Computed values

r²SCAN+D3(BJ)-ATM gives C$_5$H$_4$N$_2$S$_2$ [P2$_1$/m] (remark: doubtful) a directionally averaged hole effective mass (harmonic mean) of 3.550 m₀.
vdW-DF-C09 gives Ba2PbTiO6 [Fm-3m] (+3% biaxial strain in the (001) plane, other dimensions held) a directionally averaged hole effective mass (harmonic mean) of 1.289 m₀, a strain energy per atom of 25.02 meV atom⁻¹ and a ⟨σ$_∥$⟩ (tension positive) of 8.682 GPa.
vdW-DF gives tetragonal zirconia (remark: doubtful) a directionally averaged hole effective mass (harmonic mean) of 1.329 m₀.
PBEsol predicts that FeBaSbO$_6$ [P312] has a directionally averaged hole effective mass (harmonic mean) of 2.879 m₀, a highest spin magnetic moment among all atomic sites of 2.264 μB and a median ħω of optical transitions of 3.509 eV.
rev-vdW-DF2 gives hexagonal mercuric oxide (+1.5% biaxial strain in the (10-10) plane) (remark: doubtful) a directionally averaged hole effective mass (harmonic mean) of 1.691 m₀.
r²SCAN+D3(BJ) predicts that monoclinic benzene (C6H6) [P21/c] (remark: doubtful) has a directionally averaged hole effective mass (harmonic mean) of 2.526 m₀.
PBEsol gives Al$_2$GaSc$_2$N$_5$ [I$\bar{4}$m2] (remark: doubtful) a directionally averaged hole effective mass (harmonic mean) of 0.922 m₀.
GLLB-SC gives GeSb4S7 [P-3m1] (+1.5% biaxial strain in the (0001) plane, other dimensions held) a directionally averaged hole effective mass (harmonic mean) of 0.528 m₀.